DFT results

1. Sc4Zr3O12 (01-4) [P-1]: DFT (r2SCAN) specific surface energy 1.15 J/m^2
2. Mg13Se7S6 [P63]: hybrid DFT (HSE06) calculated bandgap energy 3.96 eV